LAK on r2SCAN geometries run on amorphous In-Zn oxide (In:Zn = 1:5), O atom (neighbours Zn at 1.90 Å (which has 4 O), Zn at 2.06 Å (4 O), In at 2.15 Å (3 O), In at 2.42 Å (6 O); 2.44 Å from the defect) at an O vacancy with one H 3.5 Å away (charge -1; as H on metal; the missing O was bonded to 1 In and 3 Zn; the metals nearest to the vacant site are In at 1.6 Å, Zn at 1.9 Å, Zn at 2.6 Å, Zn at 2.6 Å and Zn at 3.0 Å) (remark: such values missed their lab check; a learned potential made the glass; metals trap two of the electrons, and in HSE06 such forms are almost never as stable as charge +1; includes a lasting rearrangement of the glass) finished: quadrupole coupling C_Q of ¹⁷O = 2.11 MHz, field-gradient asymmetry η = 0.48
r2SCAN on r2SCAN+rVV10 geometries run on a-SnO2, reaction Sn-O + NH3 → Sn-NH2 + H-O of one molecule with one Sn-O bond, breaking one 2.05 Å bond, chosen for its low saddle-point energy, between an attacked Sn with 5 O ligands and a leaving O linking 3 Sn at 106° and 126° to the bond (remark: the same calculation in r2SCAN+rVV10 missed its lab check on reaction energies; a learned potential made the glass; other bonds change too; the search is unsure in glasses with a metal; the attacked bond doesn't fully break) finished: reaction energy (from the free gas and the empty glass, negative if favourable) = 0.17 eV
PBEsol on r2SCAN geometries run on tetragonal Ti2CN (space group I4_1/amd, no. 141), vacancy-mediated migration of Ca, alloy with ordered site occupancy, diffusing atom at a Ti lattice site, forming a pair with a missing Ti atom (remark: the same calculation in r2SCAN missed its lab check) finished: activation energy of diffusion at a fixed vacancy concentration = 4.49 eV
harmonic transition-state theory on optB88-vdW//rev-vdW-DF2 run on the reaction SiH3Cl* → SiH3* + Cl* on Si-terminated CoSi2(111) precovered with 3.4 (EtCp) per nm², 1.49 nm² cell (remark: the same calculation in rev-vdW-DF2 missed its lab check on clean surfaces' barriers; the layer has a lower arrangement that the search missed; no saddle, and the path may rise further) finished: log10 of the forward rate constant in s⁻¹ (200 °C) = -9.8, log10 of the forward rate constant in s⁻¹ (300 °C) = -5.9, log10 of the forward rate constant in s⁻¹ (400 °C) = -3.1, log10 of the reaction probability per collision from the gas (300 °C, if the layer doesn't block it) = -17.8
transition-state theory on r2SCAN+rVV10 run on a single Zr adatom on W(100) (remark: this method missed its lab check on barriers; the slab's magnetism may be an artefact) finished: rate per path of hopping in the second easiest direction (25 °C) = 1.1e-10 s⁻¹, rate per path of hopping in the second easiest direction (100 °C) = 3.5e-06 s⁻¹, rate per path of hopping in the second easiest direction (250 °C) = 0.49 s⁻¹, rate per path of hopping in the second easiest direction (400 °C) = 350 s⁻¹
HSE06-D3(BJ)//r2SCAN+rVV10 with a CCSD(T) cluster correction run on hydrogen-passivated germanium (110) surface outside the reaction site, reaction SnH3* + H* → SnH2* + H2(g) (elimination from an adsorbed fragment; the group's H leaves with the other site's H) at two bonded surface atoms (Ge-SnH3 and Ge-H), lateral cell area of 1.36 nm² (remark: not checked against measurements) finished: reaction energy (to the separated products) = 1.41 eV, reaction energy (to the adsorbed products, before desorption) = 1.33 eV, desorption energy of the gaseous product = 0.07 eV
HSE06 ΔSCF on r2SCAN+rVV10 geometries run on bare MgO(100), surface Mg atom (bonded to 5 O, and to F of the adsorbate; level with the adsorbate-free surface's top heavy atom) beside intact adsorbed hexafluoroacetylacetone (enol), coverage 0.71 per nm² (remark: its lab check passed, but had no case like this; at best metastable, as a reacted form is lower; a bond of the surface opens) finished: core-level Mg 2p3/2 binding-energy shift (relative to the substrate's own line) = 1.07 eV
optB86b-vdW on r2SCAN geometries run on tetragonal iridium(IV) oxide (space group P4_2/mnm, no. 136), vacancy-mediated migration of Na, substitutional on the Ir site, paired with V_Ir (remark: the same calculation in r2SCAN missed its lab check; a structure wasn't relaxed in its final electronic state; a saddle isn't fully relaxed) finished: activation energy of diffusion at a fixed vacancy concentration = 3.81 eV
r2SCAN+rVV10 run on amorphous TeO2, reaction Te-O + H2O → Te-OH + H-O of one molecule with one Te-O bond, at one 2.13 Å bond picked for a low transition state, with the attacked Te bonded to 4 O, and the leaving O to 2 Te at an angle of 112° to the bond, with the molecule beside it, before it reacts (remark: a learned potential made the glass; other bonds change too) finished: Bader charge of the attacked Te = 2.34 e, Bader charge of the leaving O = -1.18 e, Bader charge of the molecule's O = -1.28 e, Bader charge of the transferred H = 0.65 e
DFT-HSE06 run on cubic Y2O3 (space group Ia-3), Ca on Y's site next to Ge on Y's site, charge +2, spin 1, on the Y site with 6 O at a mean 2.28 Å and the Y site with 6 O at a mean 2.28 Å, about C1 symmetry, nucleus: O with 4 Y at 2.20 to 2.36 Å, 2.76 Å from the atom with the most spin finished: principal ¹⁷O hyperfine value (smallest in size) = -1.02 MHz, principal ¹⁷O hyperfine value (middle in size) = -1.08 MHz, principal ¹⁷O hyperfine value (largest in size) = -18.0 MHz, core-polarization part of the isotropic ¹⁷O hyperfine coupling = 4.77 MHz
r2SCAN+rVV10 run on β-Si3N4(10-10) with 4.5 NH2 and 4.5 NH per nm², after replacing 1.5 NH2 per nm² by Cl, 1.32 nm² cell (remark: from a provisional projection) finished: mean ICOHP of the intact back bonds to N before the modification (surface Si bonded to 1 Cl of the added atoms) = -8.15 eV, mean ICOHP of the intact back bonds to N after the modification (surface Si bonded to 1 Cl of the added atoms) = -8.24 eV
HSE06//r2SCAN+rVV10 run on O/GaAs(110) with 0.7 O atoms nm⁻² adsorbed on the originally clean surface, removal of one surface atom as Ga(g), A = 1.35 nm² per surface cell (remark: not checked against measurements; a rebuilt layer, which a real surface needn't reach; an upper bound) finished: removal energy (at the easiest site found, with any ligands taken from the surface) = 4.76 eV
DFT-r2SCAN run on amorphous mixed oxide of indium, gallium and zinc in the atomic proportions 5:1:6, O atom (bonded to 2 In and 1 Ga; 2.95 Å from the defect) at an O vacancy with one H 2.7 Å away (charge -1; as H on metal; the missing O was bonded to 2 In and 2 Zn; the metals nearest to the vacant site are In at 1.7 Å, Zn at 1.9 Å, In at 2.0 Å, Zn at 2.7 Å and Ga at 3.6 Å) (remark: not checked against measurements; a learned potential made the glass; it may ionize in a larger cell; metals trap two of the electrons, and in HSE06 such forms are almost never as stable as charge +1; without the cell's charged background, about 0.2 eV higher per unit of positive charge; with the core hole its sign may differ) finished: initial-state O 1s binding-energy shift (relative to its element's mean in the defect-free film) = 0.35 eV, initial-state O 1s binding-energy shift (relative to the same atom without the defect) = 0.06 eV
ωB97M-V//ωB97X-D3(BJ) run on gas-phase dissociation TiCl3(hmds)⁺ → TiCl2(hmds) + Cl⁺, hmds: bis(trimethylsilyl)amido (remark: not checked against measurements) finished: dissociation energy at 0 K = 7.85 eV
PBEsol on HSE06 geometries run on SiO2 film on the Si(001) substrate, Si dangling bond (backed by three O) with added OH (charge 0; 2.6 Å into the amorphous SiO2 from the interface; nearest its centre are O at 0.5 Å, H at 1.0 Å and Si at 1.3 Å) in a stack (remark: atoms' shifts narrowly missed their lab check; one small model of the interface) finished: initial-state Si 2p binding-energy shift caused by the defect (one atom 1.3 Å from the defect's centre) = 0.41 eV, initial-state O 1s binding-energy shift caused by the defect (one atom 2.2 Å from the defect's centre) = 0.12 eV, initial-state O 1s binding-energy shift caused by the defect (one atom 2.4 Å from the defect's centre, the lower in value of 2 sorts there) = -0.04 eV, initial-state O 1s binding-energy shift caused by the defect (one atom 2.4 Å from the defect's centre, the higher in value of 2 sorts there) = 0.04 eV, initial-state O 1s binding-energy shift caused by the defect (one atom 3.1 Å from the defect's centre) = 0.21 eV, initial-state O 1s binding-energy shift caused by the defect (one atom 3.2 Å from the defect's centre) = 0.09 eV
RPBE run on •Ga≡N3 defect near the HfO2/GaN(0001) interface, 0.7 Å into the GaN from interface 1, the Ga face, (0001), of GaN against HfO2, total charge 0, reaction: Ga• + H2O → Ga-OH + H (remark: one path at one site in one model; the end was held apart, and is no minimum; the released atom ends up bonded, not free; a doubtful saddle; no saddle lies above both ends; not checked against measurements) finished: reverse barrier = 0.00 eV
r2SCAN with half a core hole run on amorphous In-Zn oxide (In:Zn = 2:1), O atom (of a hydroxyl; neighbours In at 2.07 Å (which has 5 O), In at 2.15 Å (6 O); H at 0.989 Å; 0.99 Å from the defect) at interstitial H (charge +1; as a hydroxyl; nearest metals Zn at 2.4 Å, In at 2.6 Å, In at 2.7 Å, In at 2.7 Å and Zn at 3.0 Å) (remark: such values missed their lab check; a learned potential made the glass; includes a lasting rearrangement of the glass) finished: shift of the onset of the O K-edge absorption (relative to the same atom without the defect) = 2.19 eV, shift of the centroid of the O K-edge absorption (relative to the same atom without the defect) = 1.46 eV
LAK with a full core hole on r2SCAN geometries run on amorphous mixed oxide of indium, gallium and zinc in the atomic proportions 1:3:2, O atom (neighbours Ga at 1.85 Å (which has 4 O), Zn at 1.90 Å (4 O), Zn at 1.91 Å (4 O)), pristine, quenched model 6, 1 eV broadening, energies calibrated against the measured ZnO peak (remark: such values missed their lab check; a learned potential made the glass) finished: onset of the O K-edge absorption (where the cross-section reaches 0.25 Mb) = 532.35 eV, centroid of the O K-edge absorption (over 528 to 548 eV) = 538.70 eV, peak energy of the O K-edge absorption (1st of 4 peaks) = 535.4 eV, peak energy of the O K-edge absorption (2nd of 4 peaks) = 538.4 eV, peak energy of the O K-edge absorption (3rd of 4 peaks) = 543.1 eV, peak energy of the O K-edge absorption (4th of 4 peaks) = 545.5 eV
r2SCAN-D4/SMD//B3LYP-D4 run on aqueous cleavage of the Si-O bond of Si(OH)3-OAl(OH)3⁻ (a cluster model of a silicate of Al) by HF with H3O⁺, 3 additional explicit water molecules, 1 M preassociated etchant, associative pathway (remark: this method missed its lab check; the change with temperature is unreliable; the metal has fewer neighbors than in many solids, so may react far more easily than its film; the metal may hold too few waters; forms with a further bridge, which can be much lower, were left out) finished: log10 of the Eyring rate per bond in s⁻¹ (80 °C, 1 mol/L of preassociated etchant) = 6.1
PBE0-D3(BJ)/SMD//B3LYP-D4 run on the aqueous cleavage of the Si-N bond of Si(NHSiH3)2(NH2)-NHSiH3 (a cluster model of silicon nitride) by HF, 3 further explicit waters, etchant at 1 mol/L, associative path (remark: this method missed its lab check) finished: Gibbs energy of the second intermediate relative to the separated reactants (adduct, 25 °C) = 27.5 kJ/mol, Gibbs energy of the third transition state relative to the separated reactants (H transfer, 25 °C) = 29.4 kJ/mol, Gibbs energy of the third intermediate relative to the separated reactants (adduct, 25 °C) = -4.9 kJ/mol
scalar-relativistic MP2 run on neutral La atom interacting with a neutral Re atom in vacuum, lowest state found, referenced to the free atoms (remark: not checked against measurements) finished: interaction energy (0.4 Å apart) = 8854.9 eV, interaction energy (0.8 Å apart) = 822.7 eV, interaction energy (0.9 Å apart) = 504.8 eV
DFT-PBEsol run on otherwise hydrogen-saturated 2×1 silicon (001) surface, band of the antisymmetric Ge-H stretch of GeH3 bonded to Ge (2 modes per cell) at the reacting site after the step Ge2H6(g) → Ge2H5* + H* (at the two atoms of one dimer (bare Si and bare Si)), A_cell = 2.4 nm² (remark: the product may have lower forms) finished: harmonic wavenumber (intensity-weighted mean) = 2088 cm-1
HSE06 on r2SCAN geometries run on amorphous mixed oxide of indium, gallium and zinc in the atomic proportions 2:1:3, Zn atom (bonded to 5 O; 3.33 Å from the defect) at an O vacancy (charge 0; the missing O was bonded to 1 In, 1 Ga and 2 Zn; nearest metals Zn at 1.6 Å, Zn at 1.6 Å, In at 2.0 Å, Ga at 2.3 Å and Zn at 3.3 Å) (remark: such values missed their lab check; a learned potential made the glass) finished: quadrupole coupling C_Q of ⁶⁷Zn = 15.8 MHz
ωB97M-V//ωB97X-D3(BJ) run on SiCl2(OH)2 + H2O → SiCl(OH)3 + HCl (gas-phase protonolysis) finished: reaction enthalpy at 298 K = -20.3 kJ/mol, Gibbs energy of reaction at 100 °C and 1 bar = -17.1 kJ/mol, Gibbs energy of reaction at 200 °C and 1 bar = -16.3 kJ/mol, Gibbs energy of reaction at 300 °C and 1 bar = -15.7 kJ/mol, Gibbs energy of reaction at 400 °C and 1 bar = -15.1 kJ/mol
DFT-r2SCAN run on amorphous In-Ga oxide (In:Ga = 1:2), O atom (bonded to 1 In and 2 Ga; 3.69 Å from the defect) at an O vacancy (charge 0; the missing O was bonded to 3 Ga; nearest metals Ga at 1.6 Å, Ga at 1.7 Å, Ga at 2.3 Å, Ga at 2.9 Å and Ga at 3.1 Å) (remark: such values missed their lab check; a learned potential made the glass; the sign means little, as η is near 1) finished: quadrupole coupling C_Q of ¹⁷O = 4.64 MHz, field-gradient asymmetry η = 0.94
DFT-HSE06 run on C (space group Fd-3m), Mg on C's site next to interstitial C, charge -1, spin 1/2, about Cs symmetry, nucleus: C with 4 C at 1.49 to 1.56 Å, 2.25 Å from the atom with the most spin, mean of 2 alike finished: isotropic ¹³C hyperfine coupling a = 34.0 MHz, axial ¹³C hyperfine coupling b (A∥ = a + 2b) = 3.70 MHz, net spin on the atom (in its Voronoi cell) = 0.030 electrons, net s spin on the atom (in its PAW sphere) = 0.005 electrons, net p spin on the atom (in its PAW sphere) = 0.016 electrons
RPBE//rev-vdW-DF2 run on dissociation of adsorbed CH3CHNCH3 into CH3CNCH3* and H* on Al-terminated NiAl(100) finished: activation barrier from the adsorbed reactant = 0.44 eV, energy of the transition state relative to the gas-phase reactant = -0.96 eV
r2SCAN+rVV10 run on amorphous HfOF2, ligand transfer F* + BCl3 → Cl* + BFCl2, which hands Cl to a top Hf atom (originally bonded to 6 F), 1.39 nm² cell (remark: one site of one small amorphous model) finished: zero-point correction to the activation barrier (from the adsorbed state) = -0.02 eV, zero-point correction to the transition-state energy (relative to the separated reactants) = 0.01 eV, zero-point correction to the adsorption energy before reaction = 0.03 eV, zero-point correction to the reaction energy (from the separated reactants to the separated products) = 0.02 eV
DFT-HSE06 run on V_O plus 2 N replacing 2 neighboring O, near the a-HfO2/a-SiO2 heterointerface, 0.3 Å into the a-HfO2 from interface 1 (remark: one site in one model; a lower structure may be missing; includes a wider rearrangement of the stack; not checked against measurements) finished: passivation reaction energy (negative if exothermic) exchanging atoms with N2 molecules and O2 molecules (Fermi level at mid-gap of amorphous HfO2) = 6.15 eV
DD-RSH-CAM run on cubic ordered AlSb0.75As0.25 (space group P-43m, no. 215), As-site Br, ordered phase of the alloy (remark: this charge state isn't settled) finished: distance from the Br atom to its nearest neighbour, Al (charge 0) = 2.53 Å, displacement of the Br atom from the lattice site (charge 0) = 1.08 Å
DFT-r2SCAN run on rutile GeO2 (P42/mnm) with Mo on 6.25% of the Ge sites (2.2×10²¹ cm⁻³), periodic array of neutral dopants, at the undoped r2SCAN lattice, no spin-orbit coupling (remark: not checked against measurements) finished: mean energy of the second-lowest minority-spin Mo d level in the conduction band (above the valence band edge) = 4.20 eV, bottom of the second-lowest minority-spin Mo d level in the conduction band (above the valence band edge) = 4.06 eV, top of the second-lowest minority-spin Mo d level in the conduction band (above the valence band edge) = 4.32 eV, filling of the second-lowest minority-spin Mo d level in the conduction band = 0.0 %, share on Mo of the second-lowest minority-spin Mo d level in the conduction band = 66 %
PBEsol ΔSCF on r2SCAN+rVV10 geometries run on clean (0001) surface of ruthenium, Hf atom (bonded to O and 7 C, and to 3 Ru of the surface) of intact adsorbed Hf(MeCp)2Me(OMe), surface coverage 0.63 nm⁻² (remark: not checked against measurements; partly dissociated, with a bond stretched by over 18%; at best metastable, as a reacted form is lower; less sure for a transition metal in a compound) finished: core-level Hf 4f7/2 binding-energy shift (relative to Hf bonded to O and 11 C in gaseous Hf(MeCp)2Me(OMe), after adding the adsorbate-free surface's work function) = -0.14 eV